Computed values

Calculations on the La<sub>2</sub>Pd<sub>4</sub>InSn<sub>3</sub> (100) surface (space group P-4m2, tetragonal) (outermost layer LaPd<sub>2</sub>Sn<sub>2</sub>, subsurface LaPd<sub>2</sub>InSn) with r²SCAN yield an E<sub>vac</sub> − E<sub>F</sub> of 4.08 eV.
With r²SCAN, we obtain for the double perovskite Ba<sub>2</sub>CaOsO<sub>6</sub> (100) surface (outermost layer a half-occupied layer of O, subsurface 2 Ba) an E<sub>vac</sub> − E<sub>F</sub> of 1.85 eV.
Calculations on the (01-12) surface of Cu (space group R-3m) (ending in half a plane of Cu over Cu and Cu) with r²SCAN yield an E<sub>vac</sub> − E<sub>F</sub> of 4.60 eV. In experiments on Cu (Fm-3m), the work function is 4.65 eV (clean metal electrode).
Calculations on the (311) surface of LiMgAuSn (space group F-43m) (ending in Mg over Au) with r²SCAN yield an E<sub>vac</sub> − E<sub>F</sub> of 3.88 eV.
With r²SCAN, we obtain for the Pt<sub>2</sub>ZnAl (101) surface (space group P4/mmm, tetragonal) (outermost layer Zn, subsurface Pt) an E<sub>vac</sub> − E<sub>F</sub> of 4.37 eV.
With r²SCAN, we obtain for the C15 ZrFe<sub>2</sub> (110) surface (outermost layer Fe, subsurface ZrFe) an E<sub>vac</sub> − E<sub>F</sub> of 4.00 eV.
Calculations on the ZrCoSi (101) surface (space group Pnma, orthorhombic) (outermost layer Zr<sub>2</sub>Si, subsurface Co) with r²SCAN yield an E<sub>vac</sub> − E<sub>F</sub> of 3.44 eV.
With r²SCAN, we obtain for the (100) surface of DyCu4Au (space group F-43m) (ending in half a plane of Au over 2 Cu) an E<sub>vac</sub> − E<sub>F</sub> of 4.46 eV.
Calculations on the Zr<sub>10</sub>Ga<sub>6</sub>N (0001) surface (space group P-31m, trigonal) (outermost layer 2 Zr, subsurface 3 Ga) with r²SCAN yield an E<sub>vac</sub> − E<sub>F</sub> of 2.92 eV.
Calculations on the Sc<sub>4</sub>S<sub>3</sub> (201) surface (space group Cmmm, orthorhombic) (outermost layer Sc<sub>4</sub>S<sub>3</sub>, subsurface Sc<sub>4</sub>S<sub>3</sub>) with r²SCAN yield an E<sub>vac</sub> − E<sub>F</sub> of 2.86 eV.
With r²SCAN, we obtain for the (110) surface of Ba4LaO5 (space group I4) (ending in Ba over O) an E<sub>vac</sub> − E<sub>F</sub> of 2.49 eV.
Calculations on the Nb<sub>2</sub>Cr<sub>4</sub>Si<sub>5</sub> (110) surface (space group Ibam, orthorhombic) (outermost layer Si, subsurface Si) with r²SCAN yield an E<sub>vac</sub> − E<sub>F</sub> of 4.96 eV.
With r²SCAN, we obtain for the Rh<sub>2</sub>B (112) surface (space group Pnma, orthorhombic) (outermost layer B, subsurface B and Rh) an E<sub>vac</sub> − E<sub>F</sub> of 4.98 eV.
With r²SCAN, we obtain for the LaVGe<sub>3</sub> (0001) surface (space group P6<sub>3</sub>/mmc, hexagonal) (outermost layer a half-occupied layer of V, subsurface LaGe<sub>3</sub>) an E<sub>vac</sub> − E<sub>F</sub> of 3.60 eV.
Calculations on the Y<sub>4</sub>GeS<sub>3</sub> (001) surface (space group I4/mmm, tetragonal) (outermost layer Y<sub>2</sub>GeS, subsurface Y<sub>2</sub>S<sub>2</sub>) with r²SCAN yield an E<sub>vac</sub> − E<sub>F</sub> of 3.33 eV.
With r²SCAN, we obtain for the CsCl-type cobalt aluminide (100) surface (outermost layer a half-occupied layer of Al, subsurface Co) an E<sub>vac</sub> − E<sub>F</sub> of 4.36 eV.
With r2SCAN+rVV10, we obtain for the (001) surface of CuSn2Sb3 (space group Cc) (ending in Sb over 2 Sb) an E<sub>vac</sub> − E<sub>F</sub> of 5.16 eV.
With r²SCAN, we obtain for the (100) surface of LaMgNi4 (space group F-43m) (ending in half a plane of La over 2 Ni) an E<sub>vac</sub> − E<sub>F</sub> of 2.89 eV.
With r²SCAN, we obtain for the V<sub>8</sub>GaC<sub>4</sub> (001) surface (space group C2/m, monoclinic) (outermost layer a half-occupied layer of Ga, subsurface V) an E<sub>vac</sub> − E<sub>F</sub> of 4.12 eV.
Calculations on the (100) surface of Sc4Pd3Cu (space group P4/mmm) (ending in half a plane of Sc over Pd3Cu) with r²SCAN yield an E<sub>vac</sub> − E<sub>F</sub> of 3.17 eV.
With r²SCAN, we obtain for the ErZrSb (110) surface (space group I4/mmm, tetragonal) (outermost layer Zr, subsurface ErSb) an E<sub>vac</sub> − E<sub>F</sub> of 3.40 eV.
Calculations on the Tm<sub>2</sub>Au<sub>2</sub>In (110) surface (space group P4/mbm, tetragonal) (outermost layer a half-occupied layer of In, subsurface Tm) with r²SCAN yield an E<sub>vac</sub> − E<sub>F</sub> of 3.94 eV.
With r²SCAN, we obtain for the Ni<sub>4</sub>Ge<sub>3</sub>Si (10-1) surface (space group Pm, monoclinic) (outermost layer Ge, subsurface Ge and Ni) an E<sub>vac</sub> − E<sub>F</sub> of 4.92 eV.
With r²SCAN, we obtain for the Ba<sub>5</sub>Al<sub>5</sub>Sn (10-11) surface (space group P-6m2, hexagonal) (outermost layer BaAl, subsurface Ba) an E<sub>vac</sub> − E<sub>F</sub> of 2.45 eV.